Calculated properties

Ta4N5 (I4/m, No. 87), Ga solute, Δμ_i ≤ 0 and vacancy E_f ≥ 0 as the only bounds on the rich limits, no limits from other compounds by RPBE on r2SCAN geometries (remark: not checked against measurements; this route is in doubt) => activation energy for interstitial diffusion at equilibrium under Ta-rich conditions, referenced to the most stable site 4.36 eV, activation energy for interstitial diffusion at equilibrium under N-rich conditions, referenced to the most stable site 5.80 eV
vanadium(III) nitride (VN) (P-6m2, No. 187), Fe solute, Δμ_i ≤ 0 and vacancy E_f ≥ 0 as the only bounds on the rich limits, no limits from other compounds by RPBE on r2SCAN geometries (remark: not checked against measurements) => activation energy for interstitial diffusion at equilibrium under V-rich conditions, referenced to the most stable site 6.64 eV, activation energy for interstitial diffusion at equilibrium under N-rich conditions, referenced to the most stable site 8.59 eV
wolfram (W) (Pm-3n, No. 223), Ni solute by optB86b-vdW on r2SCAN geometries (remark: the same calculation in r2SCAN missed its lab check) => equilibrium interstitial diffusion activation energy Q, measured from its lowest-energy site 4.68 eV
dinickel silicide (Ni2Si) (Pnma, No. 62), Pt solute, Δμ_i ≤ 0 and vacancy E_f ≥ 0 as the only bounds on the rich limits, no limits from other compounds by RPBE on r2SCAN geometries (remark: not checked against measurements; this route is in doubt) => activation energy for interstitial diffusion at equilibrium under Ni-rich conditions, referenced to the most stable site 3.79 eV, activation energy for interstitial diffusion at equilibrium under Si-rich conditions, referenced to the most stable site 4.56 eV
tantalum heminitride (Ta2N) (P-31m, No. 162), Os solute, Δμ_i ≤ 0 and vacancy E_f ≥ 0 as the only bounds on the rich limits, no limits from other compounds by optB86b-vdW on r2SCAN geometries (remark: not checked against measurements) => activation energy for interstitial diffusion at equilibrium under Ta-rich conditions, referenced to the most stable site 5.41 eV, activation energy for interstitial diffusion at equilibrium under N-rich conditions, referenced to the most stable site 6.96 eV
tungsten hemicarbide (W2C) (P-31m, No. 162), Pt solute, Δμ_i ≤ 0 and vacancy E_f ≥ 0 as the only bounds on the rich limits, no limits from other compounds by optB86b-vdW on r2SCAN geometries (remark: not checked against measurements) => activation energy for interstitial diffusion at equilibrium under W-rich conditions, referenced to the most stable site 4.55 eV, activation energy for interstitial diffusion at equilibrium under C-rich conditions, referenced to the most stable site 4.62 eV
zirconium(III) nitride (ZrN) (Fm-3m, No. 225), Ir solute, Δμ_i ≤ 0 and vacancy E_f ≥ 0 as the only bounds on the rich limits, no limits from other compounds by DFT-r2SCAN (remark: not checked against measurements) => activation energy for interstitial diffusion at equilibrium under Zr-rich conditions, referenced to the most stable site 6.86 eV, activation energy for interstitial diffusion at equilibrium under N-rich conditions, referenced to the most stable site 6.81 eV
hafnium(III) nitride (HfN) (Fm-3m, No. 225), Sn solute, Δμ_i ≤ 0 and vacancy E_f ≥ 0 as the only bounds on the rich limits, no limits from other compounds by PBEsol on r2SCAN geometries (remark: not checked against measurements) => activation energy for interstitial diffusion at equilibrium under Hf-rich conditions, referenced to the most stable site 10.32 eV, activation energy for interstitial diffusion at equilibrium under N-rich conditions, referenced to the most stable site 12.22 eV
MoN (Pnma), dissolved Re, rich limits set by the pure elements or spontaneous vacancies, ignoring other compounds by RPBE on r2SCAN geometries (remark: not checked against measurements; the perfect host can distort, which makes this less sure; this route is in doubt) => activation energy for interstitial diffusion at equilibrium under Mo-rich conditions, referenced to the most stable site 9.66 eV, activation energy for interstitial diffusion at equilibrium under N-rich conditions, referenced to the most stable site 10.10 eV
niobium subnitride (Nb2N) (P-31m, No. 162), Cd solute, Δμ_i ≤ 0 and vacancy E_f ≥ 0 as the only bounds on the rich limits, no limits from other compounds by DFT-r2SCAN (remark: not checked against measurements) => activation energy for interstitial diffusion at equilibrium under Nb-rich conditions, referenced to the most stable site 5.86 eV, activation energy for interstitial diffusion at equilibrium under N-rich conditions, referenced to the most stable site 7.43 eV